Calculated properties

A neutral C vacancy in Si4C (space group C2/m) (30-atom cell, Si-rich) was studied in PET-MAD-S 1.6 (machine-learned potential), where its formation enthalpy equals 1.2 eV.
Within r²SCAN+SOC, neutral antisite copper on the calcium sublattice in As4Ca2Cu3Ni (space group #115) (relative to the pure elements, supercell of 30 atoms) (remark: doubtful: it includes the strain energy of another functional's geometry) is found to have a formation enthalpy of 3.8 eV.
Within DFT-r2SCAN, a neutral iridium-site vacancy (next to 9 Ir and 3 Zn) in Ir3Zn (space group #187) (36-atom simulation cell, Ir-rich chemical potentials) is found to have a formation enthalpy of 1.6 eV.
A neutral H interstitial in Ca2Rh3CuSb4 (space group P-4m2) (30-atom cell, from the pure elements) was studied in DFT-HSE06 (remark: doubtful: it includes the strain energy of another functional's geometry), where its formation enthalpy equals 0.3 eV.
Within DFT (LDA), a neutral vanadium-site vacancy (12-fold site) in Ti5V8 (space group #166) (52-atom simulation cell, Ti-rich chemical potentials) (remark: doubtful: it includes the strain energy of another functional's geometry) is found to have a formation enthalpy of 1.2 eV.
Within PET-OMat-S (machine-learned potential), neutral antisite niobium on the gallium sublattice in CGaNbTi (space group #164) (relative to the pure elements, supercell of 32 atoms) is found to have a formation enthalpy of 1.6 eV.
A neutral sulfur-site vacancy (4-fold site) in AlKS2 (space group #5) (relative to the pure elements, supercell of 32 atoms) was studied in PET-OMat-S (machine-learned potential), where its formation enthalpy equals 3.4 eV.
Within DFT-PBEsol, a neutral indium-site vacancy in BiInPt5 (space group #123) (relative to the pure elements, supercell of 28 atoms) is found to have a formation enthalpy of 2.6 eV.
Within DFT (LDA), neutral antisite nickel on the germanium sublattice (site 2 of 4) in Ge5Ni5Pt3Si3 (space group #8) (relative to the pure elements, supercell of 32 atoms) (remark: doubtful: it includes the strain energy of another functional's geometry) is found to have a formation enthalpy of 1.6 eV.
Within PBEsol+D3(BJ), a neutral oxygen-site vacancy in BrInO4Sb2 (space group #123) (relative to the pure elements, supercell of 32 atoms) (remark: doubtful: it includes the strain energy of another functional's geometry) is found to have a formation enthalpy of 4.0 eV.
Within DFT-r2SCAN, neutral antisite chromium on the scandium sublattice in Cr2O6ScV (space group #146) (relative to the pure elements, supercell of 40 atoms) is found to have a formation enthalpy of 3.2 eV.
A neutral zirconium-site vacancy (14-fold site) in In2MnZr6 (space group #189) (relative to the pure elements, supercell of 27 atoms) was studied in DFT-PBEsol, where its formation enthalpy equals 3.1 eV.
The neutral cadmium self-interstitial in CdHg5STe5 (space group #8) (relative to the pure elements, supercell of 36 atoms) was studied in DFT-r2SCAN (remark: doubtful: a label or description may not fit the structure that was computed), where its formation enthalpy equals 0.7 eV.
Within PET-OMat-S (machine-learned potential), a neutral Cr vacancy in Nb2WCrC2 (space group P4mm) (24-atom cell, from the pure elements) is found to have a formation enthalpy of 2.4 eV.
Within DFT-PBEsol, a neutral Ga-on-Ag antisite (next to 10 Ag and 2 Ga) in Ag8Ga (space group I4/mmm) (27-atom cell, Ga-rich) is found to have a formation enthalpy of -0.2 eV.
Neutral antisite rhodium on the vanadium sublattice in AlRh9V2 (space group #123) (relative to the pure elements, supercell of 48 atoms) was studied in DFT-PBEsol, where its formation enthalpy equals 1.9 eV.
Within r²SCAN+D3(BJ)-ATM, a neutral nitrogen-site vacancy (next to 5 In and 1 Sc) in GaIn3N6Sc2 (space group #6) (relative to the pure elements, supercell of 24 atoms) is found to have a formation enthalpy of 2.3 eV.
A neutral silicon-site vacancy in AuSiSr (space group #194) (relative to the pure elements, supercell of 24 atoms) was studied in r²SCAN+SOC (remark: doubtful: it includes the strain energy of another functional's geometry), where its formation enthalpy equals 1.2 eV.
A neutral gold-site vacancy in AuBaS3Sc (space group #11) (relative to the pure elements, supercell of 48 atoms) was studied in DFT-PBEsol, where its formation enthalpy equals -0.1 eV.
A neutral fluorine interstitial in CSi5 (space group #36) (60-atom simulation cell, C-rich chemical potentials) was studied in DFT-r2SCAN, where its formation enthalpy equals -3.3 eV.
Within SevenNet-l3i5 (machine-learned potential), neutral antisite gold on the zinc sublattice (site 1 of 3) in Al3AuLa2Zn4 (space group #115) (relative to the pure elements, supercell of 30 atoms) is found to have a formation enthalpy of -0.7 eV.
A neutral Au vacancy in SrAu2In (space group P63/mmc) (32-atom cell, from the pure elements) was studied in r²SCAN+SOC (remark: doubtful: it includes the strain energy of another functional's geometry), where its formation enthalpy equals 0.8 eV.
A neutral tantalum-site vacancy in C5Ta2W3 (space group #38) (relative to the pure elements, supercell of 30 atoms) was studied in DFT (LDA) (remark: doubtful: it includes the strain energy of another functional's geometry), where its formation enthalpy equals 5.9 eV.
The neutral hydrogen self-interstitial in Fr2H4Mg (space group #139) (relative to the pure elements, supercell of 35 atoms) was studied in DFT-r2SCAN, where its formation enthalpy equals 2.4 eV.